Computed values

crystal & space group & case & theory & remark & result \\
\hline
hexagonal La2O3 & - & nitrogen dopant on an oxygen site neighboring a fluorine dopant on an oxygen site, charge -1, spin 1/2, on the O site with 6 La at a mean 2.73 Å and the O site with 4 La at a mean 2.39 Å, about Cs symmetry, nucleus: N with 4 La at 2.30 to 2.40 Å, part of the defect, 4.63 Å from the atom with the most spin & HSE06 & this charge is never the stable one; the defect's images may have set the spin's place & principal component of A(¹⁴N) with the smallest absolute value -1.05 MHz; principal component of A(¹⁴N) with the second-largest magnitude -1.09 MHz; largest-magnitude principal value of the ¹⁴N hyperfine tensor 4.14 MHz; core contribution to A_iso(¹⁴N) -1.51 MHz \\
gallium zinc oxide (amorphous, 1 Ga per 1 Zn) & - & O atom (bonded to 2 Ga and 1 Zn; 3.03 Å from the defect) at an O vacancy (charge +2; the missing O was bonded to 3 Ga; nearest metals Ga at 1.8 Å, Ga at 2.2 Å, Ga at 2.5 Å, Zn at 2.9 Å and Zn at 3.8 Å) & LAK on r2SCAN geometries & such values missed their lab check; a learned potential made the glass; includes a lasting rearrangement of the glass & ¹⁷O quadrupolar coupling constant C_Q -4.39 MHz \\
β-Si3N4(0001) with 6.0 NH2 and 6.0 NH per nm² & - & band of the antisymmetric Si-N stretch of NH bonded to two Si (one mode per cell) at the reacting site before the step N-H* + Si(nPr)Cl3 → N-Si(nPr)Cl2* + HCl, 1.5 nm² cell & PBEsol & not checked against measurements; less sure, as it couples to atoms that were held; rough, from few k-points & sum of the two in-plane components of the infrared intensity per cell 540 km/mol \\
gaseous SeMe(OtBu)⁺ & - & doublet, cation of: (tert-butoxo)(methyl)selenium & ωB97X-D3(BJ) & - & Se–C distance (center to ligand) 1.905 Å; Se–O interatomic distance 1.705 Å; C–Se–O valence angle 96 deg \\
SiI3(ads) → SiI2(ads) + I(ads) on NiSi(010) (Ni/Si termination, b < a < c) & - & - & r2SCAN+rVV10//rev-vdW-DF2 & not checked against measurements; an adsorbate has partly split & ΔE of reaction with adsorbates at infinite separation -0.94 eV \\
dissociation of adsorbed C2H2 into 2 adsorbed CH on Rh(100) & - & - & optB88-vdW//rev-vdW-DF2 & the same calculation in rev-vdW-DF2 missed its lab check & forward activation barrier from the adsorbed reactant 1.30 eV; transition-state energy referenced to the vapor-phase reactant -1.90 eV \\
crystalline InGaZnO4 (R3m) containing 7.7×10²⁰ cm⁻³ of substitutional W on 6.25% of the Ga positions & - & layered crystal, Ga and Zn never sharing a layer, neutral dopant supercell, cell not relaxed after doping (undoped r2SCAN lattice), 3m site, no spin-orbit & LAK on r2SCAN geometries & not checked against measurements; another form is close in energy, and other methods may prefer it & ⟨E⟩ − E_VBM of the lowest minority-spin W d conduction-band level 4.47 eV; onset of the lowest minority-spin W d-derived states in the conduction band above the VBM 4.43 eV; top of the lowest tungsten d level, minority spin, in the conduction band, above the valence band edge 4.52 eV; fractional occupation of the lowest minority-spin W d level in the CB 0.0 %; share on W of the lowest minority-spin W d level in the conduction band 58 % \\
monoclinic HfO2 & - & interstitial copper atom neighboring a tin dopant on a hafnium site, most stable configuration of each charge state & DD-r2SCAN & not checked against measurements & lowest principal value of the elastic dipole tensor for q = +1, E_F = E_VBM (positive = expansive) 3.3 eV; intermediate principal value of the elastic dipole tensor (positive = expansive) for charge state +1, Fermi level at the VBM 9.7 eV; maximum eigenvalue of the elastic dipole tensor P_ij for q = +1 and E_F = E_VBM (positive = expansive) 12.0 eV \\
a 3-atom Pd cluster on monolayer 1T-HfS2 & - & lowest form found, unreacted with the surface & r2SCAN+rVV10 & this method missed its lab check; rests on an intact structure that is metastable against reacting with the surface & E_detach (one atom to an isolated adatom) 0.01 eV \\
thermal ALD of CoSi2 on Co/Si-terminated CoSi2(110) from Co(EtCp)2, then Si3H8 & - & doses: 10 Pa for 2 s then 100 Pa for 10 s, with 5 s purges & a mean-field microkinetic model on optB88-vdW//rev-vdW-DF2 (worse than guessing on published processes) & this model missed its lab check; growth from the precursor alone may be false; the model has no sink for the precursor's carbon, so any that stays limits growth; no growth of CoSi2, with solid SiC favoured; that may be false, as this functional puts deposition too far uphill & net growth per cycle (GPC) of Co at 100 °C 0.00 atoms/nm²; net growth per cycle (GPC) of Si at 100 °C 0.00 atoms/nm²; net growth per cycle (GPC) of Co at 200 °C 0.00 atoms/nm²; net growth per cycle (GPC) of Si at 200 °C 0.00 atoms/nm² \\
Sb adatom on Pd(111) & - & - & r2SCAN+rVV10 & not checked against measurements; the slab's magnetism may be an artefact & E_ad, free-atom reference (negative for exothermic adsorption) -4.687 eV \\
rutile GeO2 (P42/mnm) with F on 2.08% of the O sites (1.5×10²¹ cm⁻³) & - & periodic array of neutral dopants, at the undoped r2SCAN lattice, no spin-orbit coupling & HSE06 on r2SCAN geometries & this method missed its lab check & optical band gap widening of the undoped host with the same number of electrons in the rigid-band model 1.543 eV; optical effective mass of the undoped host in the rigid-band approximation at the same electron concentration 0.471 m_e; bare plasma frequency ω_p of the pristine host under rigid-band n-type doping to the same carrier density 2.09 eV \\
reaction of H3PO4 with Hf(OH)F2–OHf(OH)3 (model compound for HfO2) that cleaves the Hf–O linkage in aqueous solution & - & microsolvated by 3 extra waters, 1 mol/L etchant, metal binds the entering ligand first & ωB97M-V/C-PCM//B3LYP-D4 & this method missed its lab check; no saddle was found, so a constrained structure stands in for it; in ωB97M-V/SMD it lies below a neighboring minimum, so is no barrier from that side; includes the metal's uptake of water; the metal may hold too few waters; forms with a further bridge, which can be much lower, were left out & ΔG(TS3, Hf–O cleavage) vs. separated reactants at 25 °C -137.1 kJ/mol \\
surface reaction HCOOH* → CHOH* + O* over Ru(10-15) at a Me-amd coverage of 2.4 per nm² & - & 1.69 nm² cell, Me-amd: N,N'-dimethylacetamidinate & harmonic transition-state theory on rev-vdW-DF2 & this method missed its lab check on clean surfaces' barriers & log₁₀ of the forward rate constant k_f (s⁻¹) at 200 °C 6.3; log₁₀ of the forward rate constant k_f (s⁻¹) at 300 °C 7.3; log₁₀ of the forward rate constant k_f (s⁻¹) at 400 °C 8.1; log10 of the reverse rate constant in s⁻¹ at 300 °C, per site at unit coverages 0.9 \\
gaseous NiF & - & name: nickel monofluoride & binary-encounter-Bethe (BEB) theory on G0W0 levels//ωB97X-D3(BJ) & not checked against measurements & Maxwellian-averaged ionization rate coefficient at an electron temperature of 2 eV 2e-16 m³/s; Maxwellian-averaged ionization rate coefficient at an electron temperature of 3 eV 1.4e-15 m³/s; Maxwellian-averaged ionization rate coefficient at an electron temperature of 5 eV 8.2e-15 m³/s; Maxwellian-averaged ionization rate coefficient at an electron temperature of 10 eV 3.9e-14 m³/s \\
non-crystalline In–Ga–Zn oxide with [In]:[Ga]:[Zn] = 1:1:4 & - & Zn atom (bonded to 4 O; to 5 O without the defect; 3.72 Å from the defect) at interstitial H (charge +1; as a hydroxyl; nearest metals Zn at 2.4 Å, In at 2.5 Å, Zn at 2.5 Å, In at 2.6 Å and Zn at 2.7 Å) & HSE06 on r2SCAN geometries & such values missed their lab check; a learned potential made the glass; includes a lasting rearrangement of the glass & QCC C_Q for Zn-67 22.8 MHz \\
AsGa & - & interstitial nickel atom, most stable configuration of each charge state & HSE06 & - & donor level (+/0) above E_v 0.66 eV; shift per unit pressure of the (+1/0) defect level measured from the valence band edge, E_T − E_V -4 meV/GPa; linear pressure coefficient of E_CBM − ε(+1/0) 121 meV/GPa \\
gas-phase ligand exchange PtH(MeCp)(CH3)2 + AlH3 → PtH2(MeCp)(CH3) + AlH2(CH3) & - & - & transition-state theory with Eckart tunneling on ωB97M-V//ωB97X-D3(BJ) & not checked against measurements & log10(k_∞/cm³ molecule⁻¹ s⁻¹) at 100 °C -18.8; log10(k_∞/cm³ molecule⁻¹ s⁻¹) at 200 °C -17.8; log10(k_∞/cm³ molecule⁻¹ s⁻¹) at 300 °C -17.2; log10(k_∞/cm³ molecule⁻¹ s⁻¹) at 400 °C -16.7 \\
3C-CSi & F-43m & gold dopant on a silicon site, net magnetization 3 μB (q = 0), 2 μB (q = -1) & HSE06 + one-dimensional multiphonon theory & the spin is unsure; from an extrapolated curve; such values missed their lab check badly, and real capture can be far faster & direct MPE electron capture cross section at 300 K (initial charge 0) 5.7e-16 cm²; direct MPE electron capture cross section at 150 K (initial charge 0) 6e-16 cm²; direct MPE electron capture cross section at 450 K (initial charge 0) 6.5e-16 cm²; direct multiphonon electron capture coefficient at 300 K for the defect in charge state 0 1.2e-08 cm³/s; local Arrhenius activation energy of the electron-capture cross-section σ_n at about 300 K, trap charge 0 before capture 0.00 eV \\
Si-doped wurtzite Al0.75Sc0.25N with Si on 6.25% of cation sites and charge-compensating vacancies on 2.08% of cation sites & - & (0001) film, ε_xx = ε_yy = 0%, single SQS cell (Al32Sc12Si3N48), lowest unconstrained switching pathway found, 48 f.u. switched & r2SCAN+rVV10 & not checked against measurements & ferroelectric switching barrier 71.2 meV per formula unit \\
2×1-reconstructed Ge(100) slab with both atoms of every dimer singly Cl-terminated & - & N atom (in C8H24HfN4; bonded to 2 C and Hf; one of 3 alike) of reacted Hf(NMe2)4 (turned into C8H24ClHfN4 (with Cl from the slab, on Ge)), surface coverage 0.78 nm⁻² & HSE06 ΔSCF on r2SCAN+rVV10 geometries & its lab check passed, but had no case like this; other products may be lower & N 1s core ionization energy (relative to the vacuum level of the surface with no adsorbate, calibrated using one experimental peak) 402.75 eV \\
α-cristobalite SiO2(101) with 4.9 single silanols per nm² & - & loss peak (mostly the O-H stretch of weakly hydrogen-bonded OH bonded to Si; the higher in wavenumber of 2 such) in the infrared difference spectrum (after less before, reacting groups only, field normal to the surface, 20 cm-1 line width) of the step O-HfI3* + H → O-HfI2* + HI (earlier: HfI4 binds at O-H and loses I as HI), 1.6 nm² cell & r2SCAN+rVV10 & such values missed their lab check in r2SCAN+rVV10; the product may have lower forms & wave number (harmonic) 3713 cm-1 \\
SiHCl3_ad on the Si termination of tetragonal WSi2(112) already bearing O adatoms at an areal density of 12.9 nm⁻² & - & slab cell with a surface area of 1.24 nm² & RPBE//rev-vdW-DF2 & the same calculation in rev-vdW-DF2 missed its lab check on clean surfaces; the surface itself rearranges; may include a further rebuilding of the surface & adsorption energy E_ads (negative = bound) 0.26 eV; change in adsorption energy relative to the clean surface (positive = weaker binding) 0.04 eV \\
gas-phase ion-pair formation e⁻ + MgH(NEt2) → Mg(NEt2)⁺ (rearranged) + H⁻ + e⁻ & - & - & r2SCAN-D4//ωB97X-D3(BJ) & not checked against measurements & 0 K thermochemical threshold energy 8.81 eV \\